Calculated properties

formula, symmetry, functional, remark, result
C15H15BrN4, P21/m, r²SCAN+rVV10, -, m*_DOS (electrons) 7.6 mₑ; effective density of states in the conduction band at 300 K 5.2e+20 cm⁻³; energy difference between the first and second conduction bands 0.00 eV; valence-band hole effective mass 8.2 mₑ; mh* (DOS) 9.5 mₑ; effective density of states in the valence band at 300 K 7.3e+20 cm⁻³
HPPaRu, P4/nmm, r2SCAN, -, average interband ε₂ between 800 and 2500 nm 23
Bi3K3Se8U, R-3m, r²SCAN+rVV10 shifted to the HSE06 gap, -, index of refraction at 589 nm for light polarized perpendicular to the c-axis 2.90; refractive index n in the crystallographic c direction at λ = 589 nm 2.54
GeZn2, Fm-3m, r2SCAN, -, elastic constant C11 93.9 GPa; elastic constant C12 64.7 GPa; elastic constant C44 32.4 GPa
Ga3Ni2Sc3, P-62m, r2SCAN, -, interband ε2 at 0.5 eV 70; interband ε2 at 0.75 eV 43; interband ε2 at 1 eV 49; interband ε2 at 1.25 eV 28; interband ε2 at 1.5 eV 28; interband ε2 at 2 eV 16
MgHgNiF6, P-31c, HSE06, -, calculated minimum direct band gap 4.02 eV; calculated Eg^SOC 3.94 eV
CaPdPtGa2, I-4m2, r2SCAN, -, "L* value 85; a* -2; CIELAB b* (+ yellow, − blue) 11; C* 11"
AsAuEu, P63/mmc, r2SCAN, -, PDOS(EF) of europium 5d orbitals per eV per atom of Eu 0.19; PDOS(EF) of europium 4f orbitals per eV per atom of Eu 0.090; PDOS(EF) of gold 5d orbitals per eV per atom of Au 0.019; PDOS(EF) of arsenic 4s orbitals per eV per atom of As 0.006; PDOS(EF) of arsenic 4p orbitals per eV per atom of As 0.053
Mo3Se8W, P-6m2, r²SCAN+rVV10, -, number of 5d electrons per tungsten atom in filled states 5.0; occupied W 5d band centre relative to the VBM -3.14 eV; number of 4d electrons per molybdenum atom in filled states 5.2; occupied Mo 4d band centre relative to the VBM -3.04 eV; number of 4p electrons per selenium atom in filled states 4.2; occupied Se 4p band centre relative to the VBM -3.60 eV
C18H34MnN4O14, P-1, r²SCAN+rVV10, -, ⟨μ_spin(Mn)⟩ including induced moments 5 μB
Sc5Zn4Ga, P4/mmm, r2SCAN, "metallic, and in good metals electrons carry most of the heat", Pugh's ductility index (B/G) 1.65; vl 5.49 km/s; transverse sound velocity 3.18 km/s; vm 3.53 km/s; θD 397 K; amorphous limit of the lattice thermal conductivity 0.94 W/mK
C16H19NO2, C2, r²SCAN+rVV10, -, E above hull 123 meV/atom; cohesion energy 4.88 eV atom⁻¹; ρ_calc 1.28 g/cm3
SrMg5Pd2, Immm, r2SCAN, -, ΔEf -0.42 eV atom⁻¹
C14H11NO, P21, r²SCAN+rVV10, -, unsigned quadrupole coupling constant (QCC) of N 2.04 MHz; frequency of the uppermost N NQR line 1.87 MHz
La2Ni3PdSi4, P-4m2, r2SCAN, -, R(450 nm) 42 %; R(550 nm) 45 %; R(633 nm) 46 %; R(650 nm) 47 %
AsNiPZr2, P63/mmc, r2SCAN, -, ΔEf -1.30 eV atom⁻¹